BiAlS3 in P3m1, nanosheet, 1-layer slab by PBE+D3(BJ) (remark: doubtful) => EA 3.69 eV
rhombohedral BiFeO3 in R3c, Si substituting for Bi, 1 in 6 by DFT-PBE => average of the 6 shortest interatomic distances from the doping site 1.862 angstrom, volume change per atom -4.326 %
In2GaAl3Sb6 in C2 by PET-OMat-S+D3(BJ) (machine-learned potential) => polycrystalline longitudinal elastic wave velocity vl 4.000 km/s, aggregate shear-wave velocity VS 2.201 km/s, elastic-constant Debye temperature TD 232.7 K
HfPdSi in Pnma, (001) surface, 11.3 Å film by SevenNet-l3i5+D3(BJ) (machine-learned potential) => surface energy γ 2.64 J m-2
ordered Mg0.5Zn0.5F2 in Cmmm, In-on-Zn substitution, site fraction 1/4 by DFT (LDA) (remark: doubtful) => total spin magnetic moment of the cell 0.000 Bohr magnetons, max. atomic spin moment ms 0.000 Bohr magnetons
CuAu-ordered GaAs0.5P0.5 by PBEsol+D3 => Voigt–Reuss–Hill shear modulus 45.84 GPa, Hill Young's modulus EH 115.9 GPa, enthalpy of mixing ΔH_mix from the F-43m end members GaAs and GaP 6.585 meV per atom, Poisson's ratio (Voigt–Reuss–Hill average) 0.264, polycrystalline longitudinal elastic wave velocity vl 5.484 km/s, aggregate shear-wave velocity VS 3.105 km/s
ScGaAl2O6 in Pm by vdW-DF-cx (remark: doubtful: it includes the strain energy of another functional's geometry) => formation enthalpy -2.95 eV atom⁻¹
ilmenite sodium antimonate in R-3, (10-11) face, 18.0 Å thick by PBE0@PBE => valence band maximum below the vacuum level 8.09 eV